PBEsol on HSE06 geometries run on cubic indium oxide, pair made of indium-site hafnium and an oxygen interstitial (Hf_In–O_i), charge 0, spin 1/2, on the In site with 6 O at a mean 2.19 Å, about C1 symmetry, nucleus: In with 6 O at 2.09 to 2.22 Å, 3.8 Å from the atom with the most spin (remark: this charge is never the stable one; the isotropic part lacks core polarization) finished: A_iso(¹¹⁵In) = -36.0 MHz, anisotropic ¹¹⁵In hyperfine interaction constant b (A∥ = a + 2b) = 3.29 MHz
DD-PBE0 on HSE06 geometries run on ZB indium phosphide, pair made of phosphorus-site oxygen and indium-site silicon (O_P–Si_In), charge +1, spin 1/2, about Cs symmetry, nucleus: In with 4 P at 2.55 to 2.57 Å, 4.16 Å from the atom with the most spin, mean of 2 alike (remark: this charge is never the stable one; the isotropic part lacks core polarization) finished: A_iso(¹¹⁵In) = 92.7 MHz, anisotropic ¹¹⁵In hyperfine interaction constant b (A∥ = a + 2b) = 5.44 MHz